First-principles data

Crystal	Space group	Case	Theory	Remark	Weakest principal silicon-29 hyperfine coupling [MHz]	²⁹Si principal hyperfine coupling constant (intermediate in magnitude) [MHz]	Silicon-29 hyperfine interaction along the principal axis of strongest coupling [MHz]
diamond cubic Si	Fd-3m	interstitial N, charge 0, spin 1/2, about Cs symmetry, nucleus: Si with 4 Si at 2.37 to 2.46 Å, 3.29 Å from the atom with the most spin	HSE06	the isotropic part lacks core polarization	-87.2	-95.5	-102
4H-SiC	No. 186	titanium-vacancy pair (TiSi–VSi), 4H polytype, charge -2, spin 1, on the hexagonal site of Si and the quasi-cubic site of Si, about Cs symmetry, nucleus: Si with 4 C at 1.84 to 1.90 Å, 3.7 Å from the atom with the most spin, mean of 2 alike	HSE06	the isotropic part lacks core polarization	10.9	11.9	12.4
α-quartz SiO₂	No. 154	carbon dopant on a silicon site (CSi), charge +1, spin 1/2, about C1 symmetry, nucleus: Si with 4 O at 1.61 to 1.62 Å, 4.15 Å from the atom with the most spin	HSE06	the isotropic part lacks core polarization	-0.45	-0.46	-1.50
β-Si3N4	P63/m	Cr on Si's site, charge 0, spin 1, about Cs symmetry, nucleus: Si with 4 N at 1.71 to 1.74 Å, 2.94 Å from the atom with the most spin, mean of 4 alike	HSE06	the isotropic part lacks core polarization	-7.03	-7.28	-9.78